Simulation summary

CH3O on Ir(111) (supercell area of 1.03 nm²) was studied in rev-vdW-DF2 (remark: a forced packing, past saturation), where its work function (11.6 per nm²) equals 4.07 eV and its mean Bader charge per adsorbate (11.6 per nm²) equals -0.39 e.
Within CCSD(T)//ωB97X-D3(BJ), ion-pair production in the gas phase (e + BFCl2 → BCl2⁺ + F⁻ + e) (remark: not checked against measurements) is found to have a thermochemical threshold energy at 0 K of 11.09 eV.
An O atom (bonded to 2 In and 2 Zn; 3.94 Å from the defect) at interstitial H (charge -1; as H on metal; nearest metals Zn at 1.7 Å, In at 1.9 Å, Zn at 2.5 Å, Ga at 3.0 Å and In at 3.1 Å) in a-In–Ga–Zn–O with cation ratio In:Ga:Zn = 3:1:1 was studied in HSE06 on r2SCAN geometries (remark: such values missed their lab check; a learned potential made the glass; usually not the lowest form at this charge), where its quadrupole coupling C_Q of ¹⁷O equals -2.45 MHz.
The reaction Ru(C6H6)(chd) → C12H13Ru* + H* (by C-H scission; Ru(C6H6)(chd) = (benzene)(1,3-cyclohexadiene)ruthenium) on pristine Mo(110) (10 Pa gas pressure, 1.12 nm² cell) was studied in transition-state theory on r2SCAN+rVV10 (remark: this method missed its lab check on sticking probabilities; assumes that the H is carried off; crowded by its periodic images; the adsorbed molecule has a nearly broken bond), where its log10 of the net rate per site in s⁻¹, ignoring competing reactions (150 °C) equals -2.1, its log10 of the net rate per site in s⁻¹, ignoring competing reactions (250 °C) equals 0.7, its log10 of the net rate per site in s⁻¹, ignoring competing reactions (350 °C) equals 2.7 and its log10 of the net rate per site in s⁻¹, ignoring competing reactions (450 °C) equals 3.8.
The reaction [C4H10O3P]* + Ru(tmm)(CO)3 → [C4H10O3P]Ru(tmm)(CO)2* + CO (Ru(tmm)(CO)3 = tricarbonyl(trimethylenemethane)ruthenium) at a full inhibitor layer of butylphosphonic acid (bound by BuPO3H2 + OH* → PC4H10O3* + H2O; 1.4 per nm²), less one molecule per cell, on amorphous WO3 with 4.1 × 10¹⁴ OH/cm² (model of W native oxide) (surface cell area 1.46 nm²) was studied in optB88-vdW//r2SCAN+rVV10 (remark: not checked against measurements; an unconfirmed saddle; one patch of a glass that a learned potential made), where its transition-state energy (relative to the separated reactants) equals 1.27 eV and its activation barrier (from the adsorbed state) equals 2.18 eV.
B substituting for C in 4H-CSi [No. 186] (4H structure, k site of the C sublattice, charge-neutral, 1 unpaired spin, 1E20 defects/cm3) was studied in r2SCAN + T-matrix and Boltzmann transport (remark: this method missed its lab check; leaves out scattering by the defect's spin or reorientation; rough, as its electronic state depends on the k-points; the force constants are rough), where its mean phonon-defect scattering rate from the force-constant change alone (2 THz) equals 0.57 ns⁻¹, its mean phonon-defect scattering rate from the force-constant change alone (3 THz) equals 3.1 ns⁻¹, its mean phonon-defect scattering rate from the force-constant change alone (4 THz) equals 11 ns⁻¹, its mean phonon-defect scattering rate from the force-constant change alone (6 THz) equals 82 ns⁻¹, its mean phonon-defect scattering rate from the force-constant change alone (8 THz) equals 110 ns⁻¹ and its mean phonon-defect scattering rate from the force-constant change alone (12 THz) equals 72 ns⁻¹.
The reaction O-H* + SiH3(NiPr2) → O-SiH3* + HNiPr2 (first ligand exchange) on alpha-cristobalite SiO2 (101) surface, single silanol coverage 4.9 /nm² (1.63 nm² supercell) was studied in ωB97M-V//r2SCAN+rVV10 with a CCSD(T) cluster correction (remark: r2SCAN+rVV10 missed its lab check on barriers), where its activation barrier (from the adsorbed state) equals 0.36 eV, its transition-state energy (relative to the separated reactants) equals -0.46 eV, its reverse barrier (from the adsorbed products) equals 0.78 eV and its overall barrier (largest rise from any state to a later one, desorption included) equals 0.46 eV.
Within optB88-vdW//rev-vdW-DF2, an adlayer of H atoms on Mo/Si-terminated t-MoSi2(110) (supercell area of 1.25 nm²) (remark: not checked against measurements) is found to have a mean formation energy per adsorbate (0.8 per nm², against H2(g)) of -0.22 eV, a mean formation energy per adsorbate (2.4 per nm², against H2(g)) of -0.21 eV, a mean formation energy per adsorbate (5.6 per nm², against H2(g)) of -0.23 eV, a mean formation energy per adsorbate (8.0 per nm², against H2(g)) of -0.24 eV, a mean formation energy per adsorbate (11.2 per nm², against H2(g)) of -0.22 eV and a mean formation energy per adsorbate (13.6 per nm², against H2(g)) of -0.19 eV.
Within ωB97M-V//ωB97X-D3(BJ), gaseous AlMe2(OH) (name: hydroxodimethylaluminium) (remark: not checked against measurements) is found to have a vertical ionization energy of 9.96 eV and an adiabatic ionization energy of 9.18 eV.
Within r2SCAN on HSE06 geometries, the complex formed by interstitial H and Fe substituting for Ga in β-Ga2O3 (q = +1, S = 5/2, 6-fold coordinated Ga site with a mean O–Ga distance of 2.00 Å, approximate Cs symmetry) is found to have a net spin on all the Fe atoms of 4.18 electrons, a net spin on all the Ga atoms of 0.04 electrons, a net spin on all the H atoms of 0.00 electrons and a net spin on all the O atoms of 0.78 electrons.
An O atom (bonded to 1 In and 2 Ga; 3.95 Å from the defect) at interstitial H (charge -1; as a hydroxyl; nearest metals Ga at 2.4 Å, Zn at 2.5 Å, Zn at 2.5 Å, Zn at 2.9 Å and Ga at 3.1 Å) in a-InGaZnO4 at a low density of 5.53 g/cm³ was studied in DFT (r2SCAN) (remark: not checked against measurements; a learned potential made the glass; it may ionize in a larger cell; metals trap two of the electrons, and in HSE06 such forms are almost never as stable as charge +1; includes a lasting rearrangement of the glass; without the cell's charged background, about 0.2 eV higher per unit of positive charge; with the core hole its sign may differ), where its initial-state O 1s binding-energy shift (relative to its element's mean in the defect-free film) equals 0.26 eV and its initial-state O 1s binding-energy shift (relative to the same atom without the defect) equals 0.14 eV.
Within LAK ΔSCF on r2SCAN geometries, the O atom (of those within 4 Å) whose 1s level changes most at an O vacancy (charge +2) in amorphous In-Ga-O with In:Ga = 1:5 (remark: not checked against measurements; a learned potential made the glass; without the cell's charged background, about 0.2 eV higher per unit of positive charge; some sites aren't minima in HSE06; some sites include a lasting rearrangement of the glass) is found to have a core-level O 1s binding-energy shift (relative to its element's mean in the defect-free film, mean over 8 sites) of 0.32 eV, a core-level O 1s binding-energy shift (relative to its element's mean in the defect-free film, lowest of 8 sites) of -0.86 eV and a core-level O 1s binding-energy shift (relative to its element's mean in the defect-free film, highest of 8 sites) of 1.00 eV.
the surface step Ta(CH3)3Cl2* + AlCl3* → Ta(CH3)3Cl* + AlCl4* on the aluminum-terminated (110) face of Al3Ta was studied in harmonic transition-state theory on r2SCAN+rVV10//rev-vdW-DF2 (remark: the same calculation in rev-vdW-DF2 missed its lab check on barriers; the barrier may be too low, as DFT didn't follow the whole path), where its log10 of the backward rate constant in s⁻¹ (300 °C, per site at unit coverages) equals -5.1.
Within ωB97X-D3(BJ), the activated complex of the gas-phase reaction in which Si2H6 silylates MoO2Cl2 to yield MoO2(SiH3)Cl and SiH3Cl (along the singlet reaction coordinate) is found to have a Si-Cl distance (forming bond) of 2.42 Å and a Si-Cl Mayer bond order (forming bond) of 0.59.
the gas-phase dissociation P(OMe) → P + OCH3 was studied in r2SCAN-D4//ωB97X-D3(BJ) (remark: not checked against measurements), where its bond dissociation energy at 0 K equals 3.19 eV.
Within rev-vdW-DF2, the reaction SiH3SiH2SiH2* → SiH3SiH2* + SiH2* on Si-terminated IrSi(011) (axes b < a < c) (remark: not checked against measurements; an adsorbate has partly split) is found to have a reaction energy (each species adsorbed separately) of -1.18 eV.
Within r2SCAN+rVV10, a metal-ferroelectric-metal stack of (001)-oriented P4mm BaTiO3 and Cr(001) electrodes at zero bias (17 cation planes thick, ending in TiO2, bcc Cr strained to fit the film, abrupt single-domain model, at the interface that the polarization points away from) (remark: not checked against measurements) is found to have an areal density of contacts from the film's O to the electrode's Cr of 12.7 per nm², a shortest length of contacts from the film's O to the electrode's Cr of 1.87 Å, a mean length of contacts from the film's O to the electrode's Cr of 1.87 Å, an areal density of contacts from the film's Ti to the electrode's Cr of 31.8 per nm², a shortest length of contacts from the film's Ti to the electrode's Cr of 2.78 Å and a mean length of contacts from the film's Ti to the electrode's Cr of 2.88 Å.
Interstitial H next to interstitial H in wurtzite GaN [P63mc] (charge 0) was studied in DFT (r2SCAN) (remark: such values missed their lab check, which had only other elements), where its initial-state Ga 2p binding-energy shift from the perfect crystal (mean over 3 atoms 2.1 Å from the defect's centre) equals 0.09 eV, its initial-state Ga 2p binding-energy shift from the perfect crystal (mean over 3 atoms 2.6 Å from the defect's centre) equals 0.09 eV and its initial-state Ga 2p binding-energy shift from the perfect crystal (mean over 2 atoms 3.9 Å from the defect's centre) equals -0.04 eV.
Within RPBE//rev-vdW-DF2, the reaction Rh(acac)2* + H* → Rh(acac)* + Hacac* on Rh(211) (Hacac: acetylacetone (enol), acac: acetylacetonate) (remark: only an estimate, as no saddle converged) is found to have an activation barrier from the separately adsorbed reactants of 1.61 eV.
the reaction Ru(C6H6)(chd)* → Ru(chd)* + C6H6* on Ru(0001) precovered with 7.5 NH per nm² (1.59 nm² cell, chd: 1,3-cyclohexadiene) was studied in harmonic transition-state theory on rev-vdW-DF2 (remark: this method missed its lab check on clean surfaces' barriers; the path may rise further; only an estimate, as no saddle converged; may be too fast, as any rise to the separated fragments isn't counted), where its log10 of the forward rate constant in s⁻¹ (200 °C) equals -3.1, its log10 of the forward rate constant in s⁻¹ (300 °C) equals -0.4, its log10 of the forward rate constant in s⁻¹ (400 °C) equals 1.5 and its log10 of the reaction probability per collision from the gas (300 °C, if the layer doesn't block it) equals -11.1.
Within transition-state theory on rev-vdW-DF2//r2SCAN+rVV10, trimethoxy(propyl)silane adsorbed on amorphous HfO2 with 6.7 OH per nm² (1.19 nm² cell, gas at 10 Pa) (remark: not checked against measurements; one patch of a glass that a learned potential made) is found to have a log10 of the equilibrium fractional coverage by the intact molecule, ignoring reactions (250 °C) of -6.0.
the second transition state in the aqueous cleavage of the Si-O bond of Si(OH)3-OZr(OH)3 (a cluster model of a silicate of Zr) by HF2⁻ (3 further explicit waters, etchant at 1 mol/L, associative path; at this point: H transfer) was studied in ωB97M-V/SMD//B3LYP-D4, where its Si-O Wiberg bond order (bond to the leaving group) equals 0.66, its intrinsic atomic orbital charge on the central Si equals 1.89 e and its intrinsic atomic orbital charge on the leaving O equals -0.92 e.
an isolated O⁰–Ca⁰ atom pair (lowest-lying state found, measured from the free-atom dissociation limit) was studied in scalar-relativistic MP2 (remark: not checked against measurements), where its interaction energy (0.35 Å apart) equals 1031.4 eV, its interaction energy (0.4 Å apart) equals 752.3 eV, its interaction energy (0.45 Å apart) equals 565.7 eV, its interaction energy (0.5 Å apart) equals 427.8 eV, its interaction energy (0.6 Å apart) equals 238.2 eV and its interaction energy (0.7 Å apart) equals 131.2 eV.
An In atom (bonded to 5 O; 3.65 Å from the defect) at an O vacancy (charge +2; the missing O was bonded to 3 In; nearest metals In at 2.1 Å, In at 2.1 Å, In at 2.3 Å, In at 3.5 Å and In at 3.6 Å) in amorphous In2O3 was studied in LAK on r2SCAN geometries (remark: such values missed their lab check, which had only other elements; a learned potential made the glass; includes a lasting rearrangement of the glass), where its quadrupole coupling C_Q of ¹¹⁵In equals -261 MHz.
a free-standing (001) film of 3 cation layers cut from tetragonal (P42/nmc) ZrO2 (indexed on a 3.6 × 3.6 × 5.2 Å cell, bare) was studied in one-shot HSE06 on r2SCAN+rVV10 orbitals and geometries (remark: not checked against measurements; the k-mesh can miss a band edge), where its electron affinity (from the bulk band edge, mean of both faces) equals 2.81 eV.
Within B3LYP-D4/C-PCM, the first transition state in the aqueous cleavage of the Si-C bond of Si(CH2SiH3)(OH)2-CH2SiH3 (a cluster model of SiC or SiCO) by HF2⁻ (3 further explicit waters, etchant at 1 mol/L, associative path; at this point: Si-F forms) is found to have a Si-C distance (bond to the leaving group) of 1.867 Å, a magnitude of the imaginary frequency of 154 cm-1, a Si-F distance (forming bond) of 2.315 Å and an angle between the forming bond and the bond to the leaving group of 85 degrees.
Within transition-state theory on ωB97M(2)//PBE0-D3(BJ), the gas-phase reaction Al(NMe2)3 + NH3 → Al(NH2)(NMe2)2 + HNMe2 (remark: not checked against measurements; the saddle lies below the separated products; the reactants first form a complex; the barrier from the reactants' complex may be much higher) is found to have a log10 of the rate per molecule in s⁻¹ under 100 Pa of the co-reactant (200 °C) of 4.9, a log10 of the rate per molecule in s⁻¹ under 100 Pa of the co-reactant (300 °C) of 4.6 and a log10 of the rate per molecule in s⁻¹ under 100 Pa of the co-reactant (400 °C) of 4.3.
a slab model of the orthorhombic Pca21 Hf0.5Zr0.5O2 (001) surface (free-standing, 6 cation layers) (polar axis c, Hf and Zr in alternate planes, 1×2 cell, with 2 × (OH⁻ added on the positive face and H⁺ added on the negative face), doped with 2 Gd for Hf and 1 O vacancy per 53 Å² cell, dopants in the middle layers) was studied in LDA on r2SCAN+rVV10 geometries (remark: not checked against measurements; the doped film is only metastable), where its solution energy (taking up bixbyite Gd2O3 and giving off monoclinic HfO2) equals 0.045 eV per Gd.
A Zn atom (bonded to 4 O; 2.36 Å from the defect) at interstitial H (charge -1; as a hydroxyl; nearest metals Zn at 2.4 Å, Zn at 2.4 Å, In at 2.7 Å, In at 2.7 Å and Ga at 2.7 Å) in a-In–Ga–Zn–O with cation ratio In:Ga:Zn = 5:1:3 was studied in LAK on r2SCAN geometries (remark: such values missed their lab check; a learned potential made the glass; it may ionize in a larger cell; metals trap two of the electrons, and in HSE06 such forms are almost never as stable as charge +1), where its quadrupole coupling C_Q of ⁶⁷Zn equals -25.6 MHz.
Within r2SCAN-D4//PBE0-D3(BJ), the gas-phase reaction Al(N(CH3)2)2(MeCp) → AlH(N(CH3)2)2 + cyclo[C(CH2)CHCHCHCH] (remark: the same calculation in ωB97M-V missed its lab check on main-group barriers; a bond opens before this saddle, over an unknown barrier) is found to have an activation enthalpy at 298 K (one step) of 189.1 kJ/mol.
SiH3(NiPr2) on a TiN(111) slab whose next N layer is fully exchanged for O (associative (non-dissociative) adsorption at 1.08 nm⁻²) was studied in vdW-DF2 (remark: not checked against measurements; an idealized termination; at best metastable, as a reacted form is lower in r2SCAN+rVV10; a bond of the surface opens), where its adsorption energy (negative if bound) equals -1.21 eV.
Within transition-state theory with Eckart tunneling on PW6B95-D3(BJ)//ωB97X-D3(BJ), the gas-phase reaction Hf(CH3O)3Cp + cyclo[NHSiH2NHSiH2] → Hf(cyclo[NSiH2NHSiH2])(CH3O)3 + CpH (second reactant: a molecular model of a silazane ring of two Si; surface modeled: silicon nitride) (remark: not checked against measurements; a structure keeps a stray imaginary mode) is found to have a log10 of the rate constant in cm³ molecule⁻¹ s⁻¹ (100 °C, high-pressure limit) of -29.7, a log10 of the rate constant in cm³ molecule⁻¹ s⁻¹ (200 °C, high-pressure limit) of -26.8, a log10 of the rate constant in cm³ molecule⁻¹ s⁻¹ (300 °C, high-pressure limit) of -24.8 and a log10 of the rate constant in cm³ molecule⁻¹ s⁻¹ (400 °C, high-pressure limit) of -23.4.